[HSE06 hybrid DFT] LaGeN₂F [Cmcm], -0.8% uniaxial strain parallel to [100] (remark: without LO-TO splitting): top zone-centre optical mode = 994 1/cm
[r2SCAN meta-GGA] TaW₂Mo intermetallic [Pm]: e-ph coupling constant = 0.172, average distance an electron travels between collisions at 300 K = 26.34 nm
[DFT (PBEsol)] NaAg2ScCl6 [R-3], +2% uniaxial strain along [1-100], other dimensions held: static relative permittivity = 10.4
[r2SCAN+D4] strontium gallium selenide SrGa₄Se₇ [C2/c] (remark: doubtful): hole effective mass (harmonic mean over directions) = 1.148 m0